PBEsol gives Sn-site Ni (Ni_{Sn}) in trigonal IrSn [P-3m1] (site fraction 1/18) a density of states within about 0.4 eV of the Fermi level of 0.565 states/eV per atom. PBEsol+D3(BJ) gives Ba7SrGe4As8 [P1] a calculated band gap of 0.53 eV. optPBE-vdW predicts that TiAl3-type Pd3In [I4/mmm] (remark: doubtful: the average over energy may be far from the value at the Fermi level itself, and can even change the other way) has a density of states within about 0.4 eV of the Fermi level of 0.547 states/eV per atom. TM predicts that rhombohedral Ta4Mo (0001) [R-3m] (slab thickness = 14.1 Å) has a density of states within about 0.2 eV of the Fermi level of 1.249 states/eV per atom. HSE06 gives a neutral missing Hg atom (V_{Hg}) in tetragonal K2HgSnSe4 [I-42m] (32-atom supercell, referenced to the pure elements) (remark: doubtful: it includes the strain energy of another functional's geometry) a defect formation energy of 2.89 eV. PBEsol predicts that Co-site Fe (Fe_{Co}) in tetragonal CoPt3 [I4/mmm] (site fraction 1/8) has a density of states within about 0.4 eV of the Fermi level of 1.287 states/eV per atom, a spin polarisation near the Fermi level of -26.94 %, a net spin moment of the cell of 22.39 μB and a largest spin moment on one atom of 3.076 μB. PBEsol gives tetragonal SrMg2PtIn (100) [I4mm] (slab thickness = 6.6 Å) a surface energy of 0.86 J/m². HSE12s gives tetragonal Zr4CoGa (101) [P4/mcc] (slab thickness = 8.3 Å) a calculated band gap of 0.00 eV. TM gives C-site P (P_{C}) (next to 3 Ge and 1 Si) in monoclinic Ge3SiC [Cm] (site fraction 1/6) (remark: doubtful: it includes the strain energy of another functional's geometry) a substitution energy of -1.21 eV. r2SCAN+rVV10 gives the (010) surface of RuCrO4 [Cmmm] (9.6 Å film) (remark: doubtful) a density of states within about 0.2 eV of the Fermi level of 0.429 states/eV per atom, a spin polarisation near the Fermi level of 37.55 % and a largest spin moment on one atom of 2.075 μB. r2SCAN+D3(BJ)-ATM gives Cu-site In (In_{Cu}) in tetragonal bismuth cuprate [I4/mmm] (site fraction 1/5) a density of states within about 0.4 eV of the Fermi level of 0.075 states/eV per atom. PBEsol predicts that tetragonal Ir8Pt (101) [I4/mmm] (slab thickness = 6.9 Å) has a work function of 5.32 eV. r2SCAN predicts that monoclinic InGa4P4Sb [Cm] has an energy of formation of -0.40 eV per atom. r2SCAN predicts that monoclinic In2F3 [C2/m] has a hole mass (harmonic mean over directions) of 0.776 m_e. r2SCAN gives tetragonal BaZn2AlSn [I4mm] a lattice constant a of 4.634 Å, a lattice constant c of 11.23 Å, a density of 5.698 g/cm³, a mean distance to the nearest neighbour of 2.845 Å and a shortest distance between two atoms of 2.639 Å. HSE06 predicts that orthorhombic MgLaNiAl [Cmc21] has a calculated band gap of 0.00 eV.